Calculated properties

Formula & Symmetry & System & Method & Result \\
\hline
Ga$_5$P$_3$Se$_3$ & Pmm2, #25 & at 300 K & r²SCAN & frequency ω at which the normalized cumulative κ$_L$ reaches 50% 52 1/cm; frequency ω at which the normalized cumulative κ$_L$ reaches 90% 109 1/cm \\
F$_3$O$_2$Re & P2$_1$/c, #14 & - & r2SCAN+rVV10 & vibrational Helmholtz free energy at 50 K 69 meV atom⁻¹; vibrational Helmholtz free energy at 100 K 67 meV atom⁻¹; vibrational Helmholtz free energy at 200 K 54 meV atom⁻¹; vibrational Helmholtz free energy at 298 K 34 meV atom⁻¹; vibrational Helmholtz free energy at 600 K -63 meV atom⁻¹; vibrational Helmholtz free energy at 1000 K -245 meV atom⁻¹ \\
ClHOSr & P6$_3$mc, #186 & - & r²SCAN & highest longitudinal-optic (LO) polar mode frequency 3768 1/cm \\
AlPrPt & Pnma, #62 & - & r²SCAN & rms displacement u$_{rms}$ of Al along [100] at T = 298 K 0.096 angstrom; Al rms displacement from equilibrium along b, ⟨u_b²⟩^(1/2), at 298 K 0.095 angstrom; Al c-axis RMS displacement at 298 K 0.093 angstrom \\
natalyite (NaO$_6$Si$_2$V) & - & at 300 K & r2SCAN+U & frequency at 50% cumulative lattice thermal conductivity for 100 nm grains 115 1/cm; frequency at 90% cumulative lattice thermal conductivity for 100 nm grains 335 1/cm \\
CrHfO$_6$Ta & P4$_2$nm, #102 & at 300 K & r2SCAN+U & frequency ω at which the normalized cumulative κ$_L$ reaches 50% 70 1/cm; frequency ω at which the normalized cumulative κ$_L$ reaches 90% 188 1/cm \\
LaZn$_2$ & Imma, #74 & - & r²SCAN & ω$_p$ 3.7 eV; rms Fermi velocity √⟨v_F²⟩ 0.35 ×10⁶ m/s; D(E$_F$) including both spins 0.93 per eV per atom; Eliashberg coupling constant λ 0.99; transport electron-phonon coupling constant 1.01; median phonon energy weighted by α_tr²F(ω)/ω 9.2 meV \\
AlN$_3$SiSr & P2$_1$, #4 & - & r²SCAN & vibrational Helmholtz free energy at 50 K 88 meV atom⁻¹; vibrational Helmholtz free energy at 100 K 87 meV atom⁻¹; vibrational Helmholtz free energy at 200 K 81 meV atom⁻¹; vibrational Helmholtz free energy at 298 K 69 meV atom⁻¹; vibrational Helmholtz free energy at 600 K 0.0 meV atom⁻¹; vibrational Helmholtz free energy at 1000 K -144 meV atom⁻¹ \\